We ran PBEsol on the band of the umbrella of CH3 bonded to Si (one mode per cell) at the reacting site before the step SiH2CH3* → SiH* + CH4(g) (at two bonded surface atoms (Si-SiH2CH3 and Si-H)) on Si(110) surface with all other sites capped by H (1.3 nm² cell) (remark: not checked against measurements) and found that its surface-normal component of the infrared intensity per cell is 3.9 km/mol. When the band of the Si-O stretch of OH bonded to Si (mixed with the motion of the slab's own bonds; one mode per cell) at the reacting site before the step O-HfCl3* + H2O → O-HfCl2(OH)* + HCl (earlier: HfCl4 binds at O-H and loses Cl as HCl) on (101)-oriented alpha-cristobalite SiO$_2$ with 4.9 Q3 Si-OH surface sites per nm² (1.6 nm² cell) is calculated with rev-vdW-DF2 (remark: not checked against measurements), the surface-normal component of the infrared intensity per cell is 18 km/mol. We ran rev-vdW-DF2 on the band of the antisymmetric N-H stretch of NH2 bonded to Si (2 modes per cell) at the reacting site after the step N-H* + Hf(NEtMe)4 → N-Hf(NEtMe)3* + HNEtMe on β-Si3N4(0001) with 6.0 NH2 and 6.0 NH per nm² (1.5 nm² cell) (remark: not checked against measurements; the product may have lower forms) and found that its surface-normal component of the infrared intensity per cell is 0.9 km/mol. We ran r2SCAN+rVV10 on the band of the bend of NH bonded to three Al (12 modes per cell) on AlN(10-10), with one F on each top Al and one H on each top N (0.9 nm² cell) (remark: not checked against measurements) and found that its surface-normal component of the infrared intensity per cell is 41 km/mol.